[r2SCAN] norbergite-type Al3BO6, temperature: 300, grain: 20: lattice thermal conductivity κL in the c direction at 300 K from the phonon BTE with the r2SCAN functional = 14.35 W m-1 K-1
[r2SCAN] PbAl2O4 [Ama2], temperature: 300: lattice thermal conductivity κL in the c direction at 300 K from the phonon BTE with the r2SCAN functional = 1.91 W m-1 K-1
[r2SCAN+rVV10] Mo3B2S9 [P-62m], temperature: 300: lattice thermal conductivity κL in the c direction at 300 K from the phonon BTE with the r2SCAN functional = 1.17 W m-1 K-1
[r2SCAN] AlSnSbO6 [P312], temperature: 300: lattice thermal conductivity κL in the c direction at 300 K from the phonon BTE with the r2SCAN functional = 29.40 W m-1 K-1
[r2SCAN] K2NiF6 [R-3m], temperature: 300: lattice thermal conductivity κL in the c direction at 300 K from the phonon BTE with the r2SCAN functional = 0.65 W m-1 K-1
[r2SCAN] CsMgAlP2 [Cccm], temperature: 300: lattice thermal conductivity κL in the c direction at 300 K from the phonon BTE with the r2SCAN functional = 6.71 W m-1 K-1
[r2SCAN] K6Mg3As4S14 [I213], temperature: 300: lattice thermal conductivity κL in the c direction at 300 K from the phonon BTE with the r2SCAN functional = 0.47 W m-1 K-1
[r2SCAN+rVV10] Rb2KCd7TlIn3Sb13 [Cm], temperature: 300: lattice thermal conductivity κL in the c direction at 300 K from the phonon BTE with the r2SCAN functional = 0.31 W m-1 K-1
[r2SCAN] IrSbTe [P213], temperature: 300: lattice thermal conductivity κL in the c direction at 300 K from the phonon BTE with the r2SCAN functional = 17.75 W m-1 K-1
[r2SCAN] Ag4MgCdGe2Te8 [P-4], temperature: 300: lattice thermal conductivity κL in the c direction at 300 K from the phonon BTE with the r2SCAN functional = 0.91 W m-1 K-1
[r2SCAN] MgSc2O4 [Fd-3m], temperature: 300: lattice thermal conductivity κL in the c direction at 300 K from the phonon BTE with the r2SCAN functional = 23.06 W m-1 K-1
[r2SCAN+rVV10] WBSe3 [P3m1], temperature: 300: lattice thermal conductivity κL in the c direction at 300 K from the phonon BTE with the r2SCAN functional = 0.82 W m-1 K-1
[r2SCAN] BaTlP [Pnma], temperature: 300: lattice thermal conductivity κL in the c direction at 300 K from the phonon BTE with the r2SCAN functional = 1.41 W m-1 K-1
[r2SCAN+rVV10] cubic GaP, temperature: 300: lattice thermal conductivity κL in the c direction at 300 K from the phonon BTE with the r2SCAN functional = 107.25 W m-1 K-1; vs measured: thermal conductivity 110 W/(m K) (298 K, undoped)
[r2SCAN] CuAlTe2 [I-42d], temperature: 300: lattice thermal conductivity κL in the c direction at 300 K from the phonon BTE with the r2SCAN functional = 9.71 W m-1 K-1; vs measured: thermal conductivity 0.032 W/(cm K) (chalcopyrite)
[r2SCAN] YCo3O6 [C2/m], temperature: 300: lattice thermal conductivity κL in the c direction at 300 K from the phonon BTE with the r2SCAN functional = 17.85 W m-1 K-1
[r2SCAN] IrPS [Pmn21], temperature: 300: lattice thermal conductivity κL in the c direction at 300 K from the phonon BTE with the r2SCAN functional = 52.72 W m-1 K-1
[r2SCAN+rVV10] Sn4Se3S [Pm], temperature: 300: lattice thermal conductivity κL in the c direction at 300 K from the phonon BTE with the r2SCAN functional = 0.82 W m-1 K-1
[r2SCAN] Al2GeO5 [Pnma], temperature: 300: lattice thermal conductivity κL in the c direction at 300 K from the phonon BTE with the r2SCAN functional = 13.93 W m-1 K-1
[r2SCAN] Mg5Al6O14 [C2/m], temperature: 300: lattice thermal conductivity κL in the c direction at 300 K from the phonon BTE with the r2SCAN functional = 11.59 W m-1 K-1
[r2SCAN] BeSnN2 [Pna21], temperature: 300: lattice thermal conductivity κL in the c direction at 300 K from the phonon BTE with the r2SCAN functional = 21.71 W m-1 K-1, κL(isotopically pure)/κL(natural) − 1 (r2SCAN, 300 K) = 9.0 %
[r2SCAN+rVV10] CsAuP [Cmce], temperature: 300: lattice thermal conductivity κL in the c direction at 300 K from the phonon BTE with the r2SCAN functional = 2.53 W m-1 K-1
[r2SCAN] Pb3Sb4O9 [R3], temperature: 300: lattice thermal conductivity κL in the c direction at 300 K from the phonon BTE with the r2SCAN functional = 0.62 W m-1 K-1
[r2SCAN+rVV10] Pt2SnS6 [P-3m1], temperature: 300: lattice thermal conductivity κL in the c direction at 300 K from the phonon BTE with the r2SCAN functional = 0.96 W m-1 K-1
[r2SCAN+rVV10] AlP [P42/mnm], temperature: 300: lattice thermal conductivity κL in the c direction at 300 K from the phonon BTE with the r2SCAN functional = 67.14 W m-1 K-1; vs measured: AlP (zincblende, F-43m): thermal conductivity 90 W/(m K)
[r2SCAN] Lu3O4Br [Cmcm], temperature: 300: lattice thermal conductivity κL in the c direction at 300 K from the phonon BTE with the r2SCAN functional = 7.43 W m-1 K-1
[r2SCAN] B2O3 [Cc], temperature: 300: lattice thermal conductivity κL in the c direction at 300 K from the phonon BTE with the r2SCAN functional = 107.27 W m-1 K-1; vs measured: B2O3 (amorphous): thermal conductivity 0.52 W/(m K) (298 K, hot-wire)
[r2SCAN] VBO4 [I41/amd], temperature: 300: lattice thermal conductivity κL in the c direction at 300 K from the phonon BTE with the r2SCAN functional = 45.41 W m-1 K-1
[r2SCAN+rVV10] In4Se3 [Pnnm], temperature: 300: lattice thermal conductivity κL in the c direction at 300 K from the phonon BTE with the r2SCAN functional = 1.23 W m-1 K-1; vs measured: thermal conductivity 1 W/(m K) (polycrystal, 298 K, spark plasma sintered, micron-sized grains)
[r2SCAN] Tl2Ba2Pb2Mg3Ge4S16 [I-42d], temperature: 300: lattice thermal conductivity κL in the c direction at 300 K from the phonon BTE with the r2SCAN functional = 0.33 W m-1 K-1
[r2SCAN] BaDy2O4 [Pnma], temperature: 300: lattice thermal conductivity κL in the c direction at 300 K from the phonon BTE with the r2SCAN functional = 3.76 W m-1 K-1
[r2SCAN] MgTiF6 [R-3], temperature: 300: lattice thermal conductivity κL in the c direction at 300 K from the phonon BTE with the r2SCAN functional = 4.90 W m-1 K-1